Computed values

Pt3Ti3Ta2 (Cmmm) / vdW-DF3-opt2 (remark: doubtful: it includes the strain energy of another functional's geometry) / enthalpy of mixing ΔH_mix from the Cmmm end members Ta5Pt3 and Ti5Pt3 2.632 meV per atom